Computed values

MgTe in F-43m, (110) surface, atoms: as cut, against: water / band alignment (HSE06, as a correction to r2SCAN+rVV10) / energy difference EC − E(H⁺/H₂) at pH 7 (HSE06, vacuum scale): 1.86 eV / HSE06 driving force for water oxidation at pH 7: 0.25 eV / HSE06 minimum band-edge margin for overall water splitting at neutral pH: 0.25 eV
CsMg4P3 (100) surface in #123, against: water / band alignment (HSE06, as a correction to r2SCAN+rVV10) / energy difference EC − E(H⁺/H₂) at pH 7 (HSE06, vacuum scale): 0.73 eV / HSE06 driving force for water oxidation at pH 7: 0.07 eV / HSE06 minimum band-edge margin for overall water splitting at neutral pH: 0.07 eV
liberite (lithium beryllium silicate), (010) face, atoms: as cut, against: water / band alignment (HSE06, as a correction to r2SCAN+rVV10) / energy difference EC − E(H⁺/H₂) at pH 7 (HSE06, vacuum scale): 4.64 eV / HSE06 driving force for water oxidation at pH 7: 2.21 eV / HSE06 minimum band-edge margin for overall water splitting at neutral pH: 2.21 eV
SbAsSe3 in Pnma, (001) surface / band alignment (HSE06, as a correction to r2SCAN+rVV10) / energy difference EC − E(H⁺/H₂) at pH 7 (HSE06, vacuum scale): -0.35 eV / HSE06 driving force for water oxidation at pH 7: -0.02 eV / lower of the HER and OER driving forces at pH 7 for the most stable facet (HSE06): -0.35 eV
indium(II) sulfide (InS) in #194, (0001) face / band alignment (HSE06, as a correction to r2SCAN+rVV10) / energy difference EC − E(H⁺/H₂) at pH 7 (HSE06, vacuum scale): -0.44 eV / HSE06 driving force for water oxidation at pH 7: 0.91 eV / lower of the HER and OER driving forces at pH 7 for the most stable facet (HSE06): -0.44 eV
KDyTe2 (10-14) surface in #166 / band alignment (HSE06, as a correction to r2SCAN+rVV10) / energy difference EC − E(H⁺/H₂) at pH 7 (HSE06, vacuum scale): 0.99 eV / HSE06 driving force for water oxidation at pH 7: -0.47 eV / lower of the HER and OER driving forces at pH 7 for the most stable facet (HSE06): -0.47 eV
Mo2SeS3 (0001) surface in #156 / band alignment (HSE06, as a correction to r2SCAN+rVV10) (remark: edges about 0.4 eV higher on a face of like energy) / energy difference EC − E(H⁺/H₂) at pH 7 (HSE06, vacuum scale): -0.38 eV / HSE06 driving force for water oxidation at pH 7: 0.29 eV / lower of the HER and OER driving forces at pH 7 for the most stable facet (HSE06): -0.38 eV
Ag2CdSiTe4 (001) surface in #121 / band alignment (HSE06, as a correction to r2SCAN+rVV10) / energy difference EC − E(H⁺/H₂) at pH 7 (HSE06, vacuum scale): 0.28 eV / HSE06 driving force for water oxidation at pH 7: -0.26 eV / lower of the HER and OER driving forces at pH 7 for the most stable facet (HSE06): -0.26 eV